Formula & Symmetry & Case & Functional & Remark & Result \\
\hline
Co$_{5}$Sb$_{5}$Ta$_{4}$ & I$\bar{4}$ & Pd$_{\mathrm{Co}}$ (7-fold site), 1 out of 10 & HSE06 & - & theoretical max. energy gap near E$_{F}$ 1.341 eV; theoretical HOMO-LUMO energy gap ΔE$_{HL}$ 0.000 eV \\
W2Co3 & Fdd2 & - & r2SCAN & - & average DOS within approximately ±0.4 eV of the Fermi level 0.812 states/eV per atom \\
H$_{6}$K$_{2}$LiRh & Fm$\bar{3}$m & - & mBEEF & - & V/N 12.3 Å³ per atom \\
Mn$_{2}$Pd$_{6}$Sn & P$\bar{1}$ & Mo$_{\mathrm{Mn}}$, 1 out of 8 & PBEsol & - & lattice constant a 4.700 Å; length of lattice vector b 4.832 Å; cell length c 6.249 Å; average bond length at the dopant site (12 nearest neighbors) 2.745 Å; volume change per atom 0.004 % \\
C$_{2}$HfN$_{3}$Zr$_{4}$ & I4mm & Ta$_{\mathrm{Zr}}$ (site 3 of 4), 1 out of 20 & r2SCAN & - & substitutional energy 0.69 eV \\
AuIn$_{2}$Pd$_{8}$ & C2/m & - & PBEsol & - & V/N 15.6 Å³ per atom \\
CaP$_{2}$Pd$_{2}$Sr & Pmm2 & - & HSE06 & - & theoretical band gap 0.00 eV \\
BeS$_{4}$Zn$_{3}$ & I$\bar{4}$2m & (1 0 0) surface plane, t$_{film}$ = 5.2 Å & vdW-DF2 & doubtful: it includes the strain energy of another functional's geometry & specific surface energy 1.22 J/m^2 \\